* decomposition of adsorbed CC(O)CHC(C)O to adsorbed CC(O)CHCO and adsorbed atomic carbon on the Mo(111) surface: r2SCAN+rVV10//rev-vdW-DF2 (remark: the same calculation in rev-vdW-DF2 missed its lab check) activation barrier from the adsorbed reactant 0.97 eV
* amorphous oxide of In and Zn in the atomic ratio 1:2, Zn atom (bonded to 4 O; 3.44 Å from the defect) at an O vacancy (charge 0; the missing O was bonded to 2 In and 2 Zn; nearest metals In at 2.0 Å, Zn at 2.0 Å, Zn at 2.1 Å, In at 2.4 Å and Zn at 3.4 Å): HSE06 on r2SCAN geometries (remark: such values missed their lab check; a learned potential made the glass; it may ionize in a larger cell) quadrupole coupling C_Q of ⁶⁷Zn 17.3 MHz
* amorphous InGaZnO4 (cooled at 270 K/ps), O atom (bonded to 1 In, 2 Ga and 1 Zn; 3.84 Å from the defect) at an O vacancy holding two H (charge +2; as one H on metal and a hydroxyl; the missing O was bonded to 3 Zn; nearest metals Zn at 1.8 Å, Zn at 2.2 Å, Zn at 2.5 Å, Zn at 3.2 Å and In at 3.7 Å): HSE06 on r2SCAN geometries (remark: such values missed their lab check; a learned potential made the glass) quadrupole coupling C_Q of ¹⁷O 3.73 MHz
* Ge-I, Ta in an interstitial position: HSE06 (remark: a lower state may be missing; this method missed its lab check) lowest stable charge 0.00 e
* SiHMe3 adsorbed on bare CoSi2(111), ending in a Si-Co-Si trilayer, coverage 0.91 per nm², reacted: split into SiC3H9 (on Co) and H (on Co and Si), 1 Si-H bond opened: vdW-DF2 (remark: not checked against measurements; other products may be lower) reactive adsorption energy from the gas (negative if exothermic) -0.39 eV
* gas-phase reaction Al(CH3)ClF → AlF + CH3Cl: CCSD(T)//PBE0-D3(BJ) (remark: the same calculation in ωB97M-V missed its lab check on main-group barriers; a large T1 diagnostic; a bond opens before this saddle, over an unknown barrier) activation enthalpy at 298 K (one step) 436.4 kJ/mol
* wurtzite-structure GaN, stress-free, lowest unconstrained path found for polarization reversal in 48 formula units: HSE06 on r2SCAN+rVV10 geometries calculated band gap (at the transition state) 3.08 eV
* interstitially incorporated Al in amorphous Al₂SiO₅, net charge 0, mean of the cells: HSE06 on r2SCAN geometries (remark: not checked against measurements; a learned potential made the glass; a lower path may be missing) barrier to migrate 10 Å from its lowest site 2.95 eV
* diamond cubic Si (Fd-3m), interstitial C next to interstitial H, in its lowest form at each charge: HSE06 transition level above the valence band top at a hydrostatic volume change of -1.5% (0/-1) 1.021 eV, transition level above the valence band top at a hydrostatic volume change of +1.5% (0/-1) 1.079 eV, transition level above the valence band top at -2% biaxial strain in the (001) plane in the most favourable orientation (0/-1) 0.880 eV, transition level above the valence band top at -1% strain under uniaxial stress along [110] in the most favourable orientation (0/-1) 0.964 eV, transition level above the valence band top at +1% strain under uniaxial stress along [110] in the most favourable orientation (0/-1) 1.012 eV
* reaction Ru(chd)* → Ru(cyclo[CH2CHCHCHCHCH])* + H* on Ru/Si-terminated CsCl-type RuSi(110), chd: 1,3-cyclohexadiene: RPBE//rev-vdW-DF2 (remark: this method puts whole depositions too far uphill) reaction energy (each species adsorbed separately) 0.20 eV
* aqueous cleavage of the Si-H bond of Si(SiH3)(NH2)(OH)-H (a cluster model of silicon with nitrogen) by F⁻, microsolvated by 3 extra waters, 1 mol/L etchant, associative route: ωB97M-V/SMD//B3LYP-D4 (remark: this method missed its lab check; the change with temperature is unreliable) Gibbs energy barrier at 80 °C (largest rise from the reactants or any minimum reached first) 79.3 kJ/mol, log10 of the Eyring rate per bond in s⁻¹ (80 °C, 1 mol/L of etchant) 1.1
* amorphous SiO₂ surface bearing 4.1 OH groups per nm², bis(ethylcyclopentadienyl)ruthenium adsorbed on a full inhibitor layer of acetic acid (bound by AcOH + OH* → C2H3O2* + H2O; 3.4 per nm²), A = 1.45 nm² per cell: ωB97M-V//r2SCAN+rVV10 (remark: not checked against measurements; one patch of a glass that a learned potential made; the slab has a lower form) molecular adsorption energy (negative if bound) -0.93 eV
* reaction HfF₃(OH)⁺(g) → HfF₂(OH)(g) + F⁺(g): ωB97M-V//ωB97X-D3(BJ) (remark: not checked against measurements) dissociation energy at 0 K 12.38 eV
* clean MgO(100) surface, etch step *Mg + *OH + HCl(g) → *Mg-Cl + H2O(g) (HCl turning OH into H2O; once the site has reacted with 1 HCl), simulation cell of 1.41 nm²: HSE06-D3(BJ)//r2SCAN+rVV10 (remark: not checked against measurements; other bonds change too) reaction energy (from the separated reactants to the separated products, at the best site found) 0.36 eV
* Ga adatom on suspended graphene containing a divacancy (DV), adsorbed state, relaxed: r2SCAN+rVV10 (remark: this method missed its lab check) distance from the sheet's mid-plane 2.15 Å
* zincblende Si₀.₅Ge₀.₅, interstitial Hf (Hfᵢ) diffusion, an ordered alloy, path: the lowest for long-range travel, charge 0: r²SCAN (remark: a change of spin could lower the barrier; not checked against measurements) lowest principal value of the saddle's elastic dipole less the ground state's orientation average (positive if it expands the crystal) -0.3 eV, middle principal value of the saddle's elastic dipole less the ground state's orientation average (positive if it expands the crystal) 4.4 eV, highest principal value of the saddle's elastic dipole less the ground state's orientation average (positive if it expands the crystal) 16.4 eV
* h-BN, H in an interstitial position, exp. lattice, q = -1, C3v: HSE06 bond length H-B (at the defect) 1.204 Å
* initially clean monoclinic HfO₂(1̄11) with 0.8 HBr per nm² adsorbed, surface area of 1.31 nm² per cell: rev-vdW-DF2//r2SCAN+rVV10 shift of the vacuum level from the unmodified surface (against the potential deep in the slab) 0.14 eV
* isolated system of one neutral chlorine atom and one neutral rhenium atom, spin treatment: unrestricted, state: lowest found: scalar-relativistic MP2 (remark: unlike r2SCAN's) net number of unpaired spins (1.4 Å apart) 0.00
* gaseous Ta(OMe)2, name: dimethoxotantalum: ωB97M-V//ωB97X-D3(BJ) (remark: a ground state's spin is unsure) change in the cation's energy on relaxing from the neutral's geometry -0.26 eV, change in the anion's energy on relaxing from the neutral's geometry -0.06 eV
* TiSi₂ (Fddd, No. 70), Ta substitutional on Ti, a < b < c: r²SCAN relaxation volume (192-site supercell) 1.2 Å³, distance from the defect atom to the nearest Si atom 2.58 Å, Bader charge of the Ta defect atom 0.88 e
* SiCl₄ on non-crystalline Si₃N₄ with surface densities of 4.3 NH₂ and 4.3 NH per nm², molecular adsorbate, areal density 0.86 nm⁻²: r2SCAN+rVV10 (remark: one small patch, and a learned potential made the glass; the surface is metastable, as it has a lower form; a bond of the surface opens) shortest bond from adsorbate Si to surface N 1.72 Å, shortest hydrogen bond (N-H···Cl, from the surface's H to the acceptor) 2.38 Å, largest change in Si-Cl bond length on adsorption 0.350 Å
* product complex of the gas-phase reaction Si(CH3)3(NHSi(CH3)3) + Si(O)(OSiH3)3 → Si(CH2)(CH3)2(NHSi(CH3)3) + Si(OH)(OSiH3)3, doublet; second reactant: a molecular model of a non-bridging oxygen, which is an Si-O radical; surface modeled: silica: PW6B95-D3(BJ)//ωB97X-D3(BJ) (remark: not checked against measurements) enthalpy at 298 K relative to the separated reactants -125.6 kJ/mol
* single ruthenium adatom on ruthenium (0001) with manganese on a quarter of the top-layer lattice sites: transition-state theory on RPBE with PBEsol's prefactor (remark: not checked against measurements; the added element's arrangement is assumed) rate per path of hopping in the easiest direction (25 °C) 0.81 s⁻¹, rate per path of hopping in the easiest direction (100 °C) 280 s⁻¹, rate per path of hopping in the easiest direction (250 °C) 220000 s⁻¹, rate per path of hopping in the easiest direction (400 °C) 9e+06 s⁻¹
* SiH₃Cl on a suspended single layer of MoS₂, molecular adsorbate, areal density 0.72 nm⁻²: r2SCAN+rVV10 deformation energy of the surface 0.00 eV, deformation energy of the adsorbate 0.00 eV, interaction energy of the deformed adsorbate and surface -0.26 eV, nonlocal dispersion term of the adsorption energy -0.19 eV, zero-point energy change on adsorption 0.02 eV, highest harmonic wavenumber of the adsorbate 2250 cm-1
* HfSiO₄ (I4₁/amd, No. 141), Al substitutional on Si: DD-RSH-CAM (remark: a lower state may be missing; this method missed its lab check on levels) emission width at 300 K (electron capture at charge 0) 0.80 eV
* O vacancy near the interface of HfO₂ on SiO₂ on Si(001), Si-coordinated site (CN = 2) in a-SiO₂, d = 2.2 Å from interface 1, upper Si(001) face in contact with SiO₂: HISS (remark: one site in one model; not converged with the cell's size; the same calculation in HSE06 missed its lab check) effective correlation energy U (charge +1) -0.19 eV
* first-order saddle point on the gas-phase protolysis pathway from MoO₂Cl₂ + H₂O₂ to MoO₂(OOH)Cl + HCl, on the singlet potential energy surface: ωB97X-D3(BJ) H-Cl distance (forming bond) 1.48 Å, H-Cl Mayer bond order (forming bond) 0.58
* conversion of adsorbed NH₂ and adsorbed oxygen into adsorbed NH and adsorbed OH on Rh(111): r2SCAN+rVV10//rev-vdW-DF2 (remark: not checked against measurements; the slab's lower magnetic state isn't used) reaction energy (each species adsorbed separately) -0.06 eV
* thermal atomic layer deposition of Al₃Ti from Ti(CH₃)Cl₃, followed by AlI₃ and then H₂, on the Al-terminated Al₃Ti(110) surface, doses: 10 Pa for 2 s then 100 Pa for 10 s then 100 Pa for 10 s, with 5 s purges: a mean-field microkinetic model on optB88-vdW//rev-vdW-DF2 (worse than guessing on published processes) (remark: this model missed its lab check; the model has no sink for the precursor's carbon, so any that stays limits growth; saturation is unsure, as dense layers rebuild the surface; etching, with solid C favoured; that may be false, as this functional puts deposition too far uphill; the amount may depend on the film's assumed reach) net Al growth per cycle (400 °C) -11 atoms/nm², net Ti growth per cycle (400 °C) -3.8 atoms/nm²
* rutile TiO2 with 2 Pb for Ti and 2 O vacancies in 8 formula units, lowest arrangement found, stress-free, space group Cm, the ideal rutile cell's axes a ≤ b: LDA (remark: not checked against measurements; the rutile cell is probably only metastable; the rutile cell is partly reconstructed) lattice constant a 4.591 Å, lattice constant b 4.591 Å, lattice constant c 3.004 Å, volume per formula unit 31.62 Å³, largest deviation of a cell angle from 90° 2.9 degrees
* amorphous In-Ga-Zn-O (In:Ga:Zn = 3:1:1), 14 Zn atoms, defect-free, melt-quenched sample 4: r²SCAN (remark: not checked against measurements; a learned potential made the glass) mean initial-state Zn 1s binding-energy shift (of the 10 bonded to 4 O, relative to the mean of all) 0.04 eV, mean initial-state Zn 1s binding-energy shift (of the 4 bonded to 5 O, relative to the mean of all) -0.10 eV